Computed values

According to r2SCAN, SrNb<sub>2</sub>Ir<sub>2</sub> (space group I4/mmm) has a volume-specific absorption cross-section σ<sub>abs</sub>/V of a small sphere in H₂O (400–700 nm) of 13 μm²/μm³ and a volume-specific absorption cross-section σ<sub>abs</sub>/V of a small sphere in H₂O (700–1350 nm) of 7.2 μm²/μm³.
According to r2SCAN, Ca<sub>2</sub>Pd<sub>2</sub>Pt<sub>4</sub>P (space group I4/mmm) has a volume-specific absorption cross-section σ<sub>abs</sub>/V of a small sphere in H₂O (400–700 nm) of 18 μm²/μm³ and a volume-specific absorption cross-section σ<sub>abs</sub>/V of a small sphere in H₂O (700–1350 nm) of 6.1 μm²/μm³.
At the r²SCAN+rVV10 level, La<sub>2</sub>MgSb<sub>4</sub> (space group P-4m2) shows a volume-specific absorption cross-section σ<sub>abs</sub>/V of a small sphere in H₂O (400–700 nm) of 12 μm²/μm³ and a volume-specific absorption cross-section σ<sub>abs</sub>/V of a small sphere in H₂O (700–1350 nm) of 9.4 μm²/μm³.
At the r2SCAN level, Mg<sub>3</sub>Rh<sub>2</sub>IrSn<sub>3</sub> (space group P-62m) shows a volume-specific absorption cross-section σ<sub>abs</sub>/V of a small sphere in H₂O (400–700 nm) of 16 μm²/μm³ and a volume-specific absorption cross-section σ<sub>abs</sub>/V of a small sphere in H₂O (700–1350 nm) of 6.2 μm²/μm³.